Calculated properties

Ta₃Nb₅N₈ [#187] (P6̄m2 ordering, 19% unlike pairs) was studied in MACE-MPA-0 (machine-learned potential), where its isotropic shear modulus μ (Hill approximation) equals 174.4 GPa, its isotropic Young's modulus in the Voigt–Reuss–Hill (VRH) scheme equals 457.5 GPa, its total energy with respect to the P3m1-ordered phase equals 1.479 meV per atom, its Hill-averaged Poisson ratio equals 0.312, its polycrystalline longitudinal elastic wave velocity v_l equals 7.736 km/s and its S-wave velocity of the polycrystalline material equals 4.047 km/s. MnFe₈Pd₂Ni [#25] was studied in PET-OMat-S (machine-learned potential), where its isotropic shear modulus μ (Hill approximation) equals 57.89 GPa, its isotropic Young's modulus in the Voigt–Reuss–Hill (VRH) scheme equals 150.3 GPa, its Hill-averaged Poisson ratio equals 0.298, its polycrystalline longitudinal elastic wave velocity v_l equals 4.801 km/s, its S-wave velocity of the polycrystalline material equals 2.575 km/s and its θ_D^el equals 371.3 K. Within PET-OMat-S (machine-learned potential), RbVS2O8 [C2/m] is found to have an isotropic shear modulus μ (Hill approximation) of 19.49 GPa, an isotropic Young's modulus in the Voigt–Reuss–Hill (VRH) scheme of 48.69 GPa, a Hill-averaged Poisson ratio of 0.249, a polycrystalline longitudinal elastic wave velocity v_l of 4.458 km/s, a S-wave velocity of the polycrystalline material of 2.576 km/s and a θ_D^el of 341.6 K. ScSiTe3 [R-3] was studied in SevenNet-0+D3(BJ) (machine-learned potential), where its isotropic shear modulus μ (Hill approximation) equals 11.32 GPa, its isotropic Young's modulus in the Voigt–Reuss–Hill (VRH) scheme equals 30.27 GPa, its elastic modulus C11 equals 60.29 GPa, its elastic modulus C12 equals 24.60 GPa, its elastic modulus C13 equals 19.46 GPa and its elastic modulus C33 equals 39.20 GPa. Within EAM (force field), MoAg4 [I4/m] is found to have an isotropic shear modulus μ (Hill approximation) of 32.82 GPa, an isotropic Young's modulus in the Voigt–Reuss–Hill (VRH) scheme of 89.05 GPa, an elastic modulus C11 of 139.3 GPa, an elastic modulus C12 of 81.78 GPa, an elastic modulus C13 of 91.27 GPa and an elastic modulus C33 of 125.2 GPa. Ni₃Mn₃Ga₂ [#47] was studied in MACE-MPA-0 (machine-learned potential) (remark: not the ground state; doubtful: it relaxed to a cell whose proportions differ from the given one's by over 8%), where its isotropic shear modulus μ (Hill approximation) equals 62.99 GPa, its isotropic Young's modulus in the Voigt–Reuss–Hill (VRH) scheme equals 162.4 GPa, its Hill-averaged Poisson ratio equals 0.289, its polycrystalline longitudinal elastic wave velocity v_l equals 5.191 km/s, its S-wave velocity of the polycrystalline material equals 2.827 km/s and its θ_D^el equals 402.9 K. Within PET-OMat-S (machine-learned potential), NbNi₅ [#12] is found to have an isotropic shear modulus μ (Hill approximation) of 78.03 GPa, an isotropic Young's modulus in the Voigt–Reuss–Hill (VRH) scheme of 206.8 GPa, a Hill-averaged Poisson ratio of 0.325, a polycrystalline longitudinal elastic wave velocity v_l of 5.776 km/s, a S-wave velocity of the polycrystalline material of 2.942 km/s and a θ_D^el of 430.4 K. Within PET-OMat-S (machine-learned potential), MgGa₂S₂Se₂ [#1] is found to have an isotropic shear modulus μ (Hill approximation) of 19.77 GPa, an isotropic Young's modulus in the Voigt–Reuss–Hill (VRH) scheme of 49.91 GPa, a Hill-averaged Poisson ratio of 0.262, a polycrystalline longitudinal elastic wave velocity v_l of 4.064 km/s, a S-wave velocity of the polycrystalline material of 2.307 km/s and a θ_D^el of 262.4 K. Hf₂Re₃Fe [#166] was studied in SevenNet-l3i5 (machine-learned potential), where its isotropic shear modulus μ (Hill approximation) equals 16.27 GPa, its isotropic Young's modulus in the Voigt–Reuss–Hill (VRH) scheme equals 47.66 GPa, its elastic modulus C11 equals 296.6 GPa, its elastic modulus C12 equals 249.8 GPa, its elastic modulus C13 equals 179.7 GPa and its elastic modulus C33 equals 243.7 GPa. Ba₂ZrPdO₆ [#225] was studied in MACE-MPA-0 (machine-learned potential), where its isotropic shear modulus μ (Hill approximation) equals 67.92 GPa, its isotropic Young's modulus in the Voigt–Reuss–Hill (VRH) scheme equals 174.4 GPa, its elastic modulus C11 equals 239.3 GPa, its elastic modulus C12 equals 81.95 GPa, its elastic modulus C44 equals 61.57 GPa and its Hill-averaged Poisson ratio equals 0.284. Within PET-MAD-S 1.6+D3(BJ) (machine-learned potential), KNbN2 [Fd-3m] is found to have an isotropic shear modulus μ (Hill approximation) of 26.21 GPa, an isotropic Young's modulus in the Voigt–Reuss–Hill (VRH) scheme of 72.18 GPa, an elastic modulus C11 of 114.8 GPa, an elastic modulus C12 of 89.08 GPa, an elastic modulus C44 of 42.06 GPa and a Hill-averaged Poisson ratio of 0.377. Within PET-OMat-S (machine-learned potential), Mg₄Hg₃S₆Se [#160] is found to have an isotropic shear modulus μ (Hill approximation) of 17.42 GPa, an isotropic Young's modulus in the Voigt–Reuss–Hill (VRH) scheme of 46.91 GPa, an elastic modulus C11 of 79.63 GPa, an elastic modulus C12 of 39.52 GPa, an elastic modulus C13 of 33.75 GPa and an elastic modulus C33 of 84.70 GPa. Ti₃FeAl₄ [#123] was studied in MACE-MPA-0 (machine-learned potential), where its isotropic shear modulus μ (Hill approximation) equals 71.83 GPa, its isotropic Young's modulus in the Voigt–Reuss–Hill (VRH) scheme equals 182.3 GPa, its elastic modulus C11 equals 218.9 GPa, its elastic modulus C12 equals 77.77 GPa, its elastic modulus C13 equals 110.7 GPa and its elastic modulus C33 equals 154.2 GPa. Ti₂TaNbRu₂Al₁₀ [#139] was studied in MACE-MPA-0 (machine-learned potential) (remark: doubtful: this method may have relaxed the cell to another structure than the given one), where its isotropic shear modulus μ (Hill approximation) equals 37.44 GPa, its isotropic Young's modulus in the Voigt–Reuss–Hill (VRH) scheme equals 104.0 GPa, its elastic modulus C11 equals 269.4 GPa, its elastic modulus C12 equals 83.39 GPa, its elastic modulus C13 equals 110.9 GPa and its elastic modulus C33 equals 253.2 GPa. Sr₄Ni₅Pd₃Sn₂Ge₆ [#42] was studied in MACE-MPA-0 (machine-learned potential), where its isotropic shear modulus μ (Hill approximation) equals 29.49 GPa, its isotropic Young's modulus in the Voigt–Reuss–Hill (VRH) scheme equals 78.21 GPa, its Hill-averaged Poisson ratio equals 0.326, its polycrystalline longitudinal elastic wave velocity v_l equals 4.053 km/s, its S-wave velocity of the polycrystalline material equals 2.060 km/s and its θ_D^el equals 255.1 K. VCu₆In [#123] was studied in MACE-MPA-0 (machine-learned potential) (remark: not the ground state), where its isotropic shear modulus μ (Hill approximation) equals 37.47 GPa, its isotropic Young's modulus in the Voigt–Reuss–Hill (VRH) scheme equals 101.3 GPa, its elastic modulus C11 equals 152.3 GPa, its elastic modulus C12 equals 89.49 GPa, its elastic modulus C13 equals 107.0 GPa and its elastic modulus C33 equals 117.3 GPa. Cd3Be2S3Te2 [I-4m2] was studied in PET-OMAD-S (machine-learned potential), where its isotropic shear modulus μ (Hill approximation) equals 23.48 GPa, its isotropic Young's modulus in the Voigt–Reuss–Hill (VRH) scheme equals 62.30 GPa, its elastic modulus C11 equals 92.83 GPa, its elastic modulus C12 equals 32.46 GPa, its elastic modulus C13 equals 50.63 GPa and its elastic modulus C33 equals 88.48 GPa. Ni₂AgSn₂ [#156] was studied in PET-OMat-S (machine-learned potential), where its isotropic shear modulus μ (Hill approximation) equals 39.92 GPa, its isotropic Young's modulus in the Voigt–Reuss–Hill (VRH) scheme equals 106.5 GPa, its elastic modulus C11 equals 162.8 GPa, its elastic modulus C12 equals 93.80 GPa, its elastic modulus C13 equals 70.41 GPa and its elastic modulus C33 equals 170.9 GPa. NOF [#19] was studied in r2SCAN+D3(BJ) (remark: doubtful: it relaxed to a cell whose proportions differ from the given one's by over 8%), where its isotropic shear modulus μ (Hill approximation) equals 5.10 GPa, its isotropic Young's modulus in the Voigt–Reuss–Hill (VRH) scheme equals 12.78 GPa and its Hill-averaged Poisson ratio equals 0.254. Within PET-MAD-S 1.6 (machine-learned potential), GaAl₄N₂As₃ [#119] is found to have an isotropic shear modulus μ (Hill approximation) of 59.21 GPa, an isotropic Young's modulus in the Voigt–Reuss–Hill (VRH) scheme of 148.7 GPa, an elastic modulus C11 of 185.2 GPa, an elastic modulus C12 of 47.17 GPa, an elastic modulus C13 of 75.84 GPa and an elastic modulus C33 of 145.4 GPa. Within r2SCAN, Rb2SeBr6 [Fm-3m] (on the lattice of Rb2SeCl6) is found to have an isotropic shear modulus μ (Hill approximation) of 16.28 GPa, an isotropic Young's modulus in the Voigt–Reuss–Hill (VRH) scheme of 42.73 GPa, an elastic modulus C11 of 51.85 GPa, an elastic modulus C12 of 31.12 GPa and an elastic modulus C44 of 22.03 GPa. Within PET-OMat-S (machine-learned potential), Mg₄BC [#164] (P3̄m1 ordering, 100% unlike pairs) is found to have an isotropic shear modulus μ (Hill approximation) of 40.80 GPa, an isotropic Young's modulus in the Voigt–Reuss–Hill (VRH) scheme of 102.4 GPa, a highest phonon frequency at q = 0 for the cell used in the calculation of 839.0 1/cm, a total energy with respect to the P3m1-ordered phase of 0.065 meV per atom, a Hill-averaged Poisson ratio of 0.255 and a polycrystalline longitudinal elastic wave velocity v_l of 7.454 km/s. Within PET-MAD-S 1.6+D3(BJ) (machine-learned potential), CsK₂F₃ [#164] is found to have an isotropic shear modulus μ (Hill approximation) of 15.01 GPa, an isotropic Young's modulus in the Voigt–Reuss–Hill (VRH) scheme of 39.13 GPa, an elastic modulus C11 of 53.46 GPa, an elastic modulus C12 of 21.00 GPa, an elastic modulus C13 of 26.41 GPa and an elastic modulus C33 of 44.80 GPa. Y₃Co₇Pt₂ [#166] was studied in SevenNet-0 (machine-learned potential), where its isotropic shear modulus μ (Hill approximation) equals 28.27 GPa, its isotropic Young's modulus in the Voigt–Reuss–Hill (VRH) scheme equals 78.75 GPa, its elastic modulus C11 equals 164.5 GPa, its elastic modulus C12 equals 128.6 GPa, its elastic modulus C13 equals 83.51 GPa and its elastic modulus C33 equals 186.5 GPa.